First-principles data

Formula; Symmetry; Method; Result
BaSb8; P4/mmm; r²SCAN+rVV10; magnetic moment 0.00 μB/atom
AsNiTi; Pnma, no. 62; r2SCAN; volume 13.6 Å³/atom
MoNbSi4; P4/mmm, no. 123; r²SCAN+rVV10; magnetic moment 0.00 μB/atom
In6Sr; P4/nbm, no. 125; r2SCAN; "width of the hyperbolic range of photon energy 0.00 eV; chroma C* 2; lightness L* 87; redness a* -1; yellowness b* -1; least plasma energy over polarisations 3.03 eV"